crystal & symmetry & system & functional & remark & result & experiment \\
\hline
Hf3RuZn2 & - & (110) film, about 9 Å thick, with Co for the outermost Ru & DFT-PBEsol & - & electronic density of states near the Fermi level (within about 0.2 eV) 0.789 states/eV per atom & - \\
Ga$_2$Al$_2$As$_3$Sb & Cmm2 & - & DFT-HSE06 & - & theoretical band gap E$_g$ 1.2 eV & - \\
Ba$_5$SrTi$_4$O$_{14}$ & Amm2 & - & DFT-PBEsol & doubtful & hole eff. mass (directional harmonic avg.) 1.356 m0 & - \\
RhTeS2 & R-3m & (11-20) surface, 10.6 Å film & BEEF-vdW & - & workfunction 4.9 eV & - \\
ZrRhZnIn & F-43m & (110) surface, 9.1 Å film & DFT-PBEsol & - & electronic density of states near the Fermi level (within about 0.2 eV) 0.737 states/eV per atom & - \\
Mg5Rh6Cu & C2/m & Au substituting for Rh (next to 2 Cu, 6 Mg and 6 Rh), 1 in 12 & r2SCAN+rVV10 & - & energy of substitution -0.8 eV & - \\
GdBiO$_3$ & Cm & - & MACE-MPA-0 (machine-learned potential) & - & heat of formation -2.5 eV per atom & - \\
Hf3RhCoCuAl3 & P-6 & neutral Al-on-Hf antisite, 27-atom cell, from the pure elements & DFT-HSE06 & doubtful: it includes the strain energy of another functional's geometry & E$_{form}$ 1.1 eV & - \\
Zr$_6$TiV$_3$Ag$_2$ & I4mm & - & DFT-PBEsol & doubtful: the cell and its end members may not have kept one structure & Zr$_3$Ti$_2$Ag–Zr$_3$V$_2$Ag mixing energy (P4/mmm endmembers as reference) 3.295 meV atom⁻¹ & - \\
ordered Mg$_{0.2}$Cd$_{0.8}$O(110) surface & I4/mmm & thickness t = 4.6 Å & DFT-PBEsol & - & electron affinity (EA) 4.6 eV & - \\
TaNi9Zn2 & P4/mmm & Ga substituting for Zn, 1 in 8 & DFT-PBEsol & - & electronic density of states near the Fermi level (within about 0.4 eV) 0.954 states/eV per atom; spin polarization ratio near the Fermi energy -26.47 %; total spin moment per cell 6.744 μ_B; largest on-site spin moment 0.387 μ_B & - \\
3R-NbSe$_2$ & - & $\mathrm{Ta_{Nb}}$ center, 14.3% Ta substitution & GFN1-xTB (tight binding) & doubtful: it relaxed to a cell whose proportions differ from the given one's by over 8% & electronic density of states near the Fermi level (within about 0.4 eV) 0.990 states/eV per atom & - \\
Sc$_4$CoNi$_3$(110) surface & P4/mmm & thickness t = 11.0 Å & DFT-r2SCAN & doubtful & workfunction 3.7 eV & - \\
Ag$_3$Cu & R$\bar{3}$m & - & EAM (force field) & - & Hill shear modulus 34.27 GPa; E$_{VRH}$ 93.48 GPa; C$_{11}$ 173.0 GPa; C$_{12}$ 89.84 GPa; C$_{13}$ 80.60 GPa; C$_{33}$ 183.5 GPa & - \\
Al2Se3 & Imm2 & (110) surface, 14.5 Å film & PET-OMat-S (machine-learned potential) & - & E$_{surf}$ 0.3 J/m² & - \\
ordered In$_{0.2}$Ga$_{0.8}$Sb & Imm2 & - & DFT-PBEsol & - & R(589 nm) 44.36 %; refractive index at 193 nm 0.676; extinction coefficient κ (λ = 193 nm) 2.147 & - \\
Sn$_3$PtS$_8$ & R$\bar{3}$m & - & r2SCAN+D3(BJ) & - & cell length a 7.248 angstrom; cell parameter along the c axis 17.68 angstrom & - \\
BaTl2Mo2O8 & R-3m & - & DD-RSH-CAM & - & theoretical band gap E$_g$ 5.9 eV & - \\
Ba8Pt3Pd2 & C2/m & neutral Pt vacancy (site 1 of 2), 26-atom cell & r2SCAN+rVV10 & - & electronic density of states near the Fermi level (within about 0.4 eV) 0.504 states/eV per atom & - \\
L12 Ni$_3$Fe & Pm$\bar{3}$m & $\mathrm{Ta_{Ni}}$ center, sublattice concentration 1/24 & mTASK & - & electronic density of states near the Fermi level (within about 0.4 eV) 0.556 states/eV per atom; spin polarization ratio near the Fermi energy -51.72 %; largest on-site spin moment 3.349 μ_B & - \\
Nb$_3$Mo$_3$CoAl & R3 & neutral $\mathrm{N_{i}}$ center, relative to the pure elements, supercell of 32 atoms & DFT-r2SCAN & - & E$_{form}$ -0.6 eV & - \\
vacancy-ordered double perovskite Cs$_2$HfBr$_6$ & - & - & PET-OMAD-S (machine-learned potential) & - & heat of formation -1.8 eV per atom & formation enthalpy -1793 kJ/mol, or -2.065 eV/atom (298 K) \\
Ti$_8$AlS$_9$ & R3m & two solute atoms near each other & r2SCAN+D3(BJ) & - & electronic density of states near the Fermi level (within about 0.4 eV) 0.334 states/eV per atom; pair association energy (negative favors association) 0.001 eV & - \\
LiGaO$_2$ & I$\bar{4}$2d & neutral $\mathrm{V_{O}}$ center, relative to the pure elements, supercell of 32 atoms & vdW-DF & doubtful: it includes the strain energy of another functional's geometry & E$_{form}$ 4.1 eV & - \\
Ti2Hf2MoC5 & R-3m & V substituting for Hf, 1 in 8 & DFT-r2SCAN & - & electronic density of states near the Fermi level (within about 0.4 eV) 0.245 states/eV per atom & - \\
RhNiP & P4/nmm & Cu substituting for Ni, 1 in 8 & DFT-PBEsol & doubtful & energy of substitution 1.2 eV & - \\
La$_3$Pt$_2$NiSn$_3$ & - & film, in (10$\bar{1}$0) orientation,, film thickness ~13 Å, plane indexed on the ordered lattice, Y replacing the outermost La atoms & DFT-PBEsol & - & workfunction 3.5 eV & - \\
Sc$_3$GeS$_2$(11$\bar{2}$0) surface & P$\bar{3}$m1 & thickness t = 7.4 Å & DFT (LDA) & - & workfunction 3.8 eV & - \\
NaLiFe2P2 & P4mm & - & DFT-r2SCAN & - & cell length a 3.716 angstrom; cell parameter along the c axis 6.441 angstrom & - \\
Ni$_2$GaGe$_2$(100) surface & Pmmn & thickness t = 6.0 Å & DFT-r2SCAN & - & electronic density of states near the Fermi level (within about 0.2 eV) 0.440 states/eV per atom & - \\
Ba$_2$CoNiGa$_4$ & P$\bar{1}$ & - & DFT-PBEsol & - & theoretical band gap E$_g$ 0.0 eV & - \\
monoclinic WO$_3$ & P2$_1$/c & $\mathrm{Ni_{W}}$ center (site 2 of 2), sublattice concentration 1/8 & DFT-PBEsol & - & energy of substitution 10.8 eV & - \\